DFT results

With SCAN, we obtain for SnWO5 (I4mm, #107) (remark: doubtful) a hole mass (harmonic mean over directions) of 1.517 m_e.
With PBE+U, we obtain for GdZrF7 (P21) a net magnetic moment of 0.78 μB per atom.
With GGA-PBEsol, we obtain for FeSi-type osmium monosilicide (P2_13, #198) (under biaxial strain of +2% in the (111) plane) (remark: without LO-TO splitting) a highest zone-center phonon frequency of 484 cm⁻¹.
Calculations on Au3Ag3Sb2 (Pmm2, #25) with GGA-PBEsol yield a density of states within about 0.2 eV of the Fermi level of 0.344 states/eV per atom.
With r2SCAN+D3(BJ), we obtain for Al3PAs2 (P3m1, #156) (at a pressure of 3 GPa) a theoretical band gap of 1.66 eV.
Calculations on B8N7P (Fmm2) with GFN1-xTB (tight binding) yield a theoretical smallest direct gap of 2.069 eV.
Calculations on C54 TiGe2 (Fddd) (-0.75% biaxial strain in the (001) plane) with r²SCAN yield a density of states within about 0.2 eV of the Fermi level of 0.338 states/eV per atom, an energy relative to the unstrained cell of 1.494 meV/atom and a mean in-plane stress, positive in tension of -1.714 GPa.
With GGA-PBEsol, we obtain for Pb2SbVO6 (Pmm2, #25) a longest distance from O to its first shell of neighbours of 2.110 Å.
Calculations on a sheet of WPBr with HSE (remark: doubtful) yield an ionization potential of 6.54 eV.
With GGA-PBE, we obtain for YH2Cl (P6/mmm, #191) a volume of 16.9 Å³ per atom.
With GGA-PBEsol, we obtain for In2GaAlO6 (Cm, #8) (under biaxial strain of -1% in the (001) plane) a volume of 11.4 Å³ per atom.
With GGA-PBEsol, we obtain for a sheet of Zr2N2ClBr a lattice constant a of 3.608 Å, a mean distance to the nearest neighbour of 2.353 Å and a height between the outermost atoms of 6.343 Å.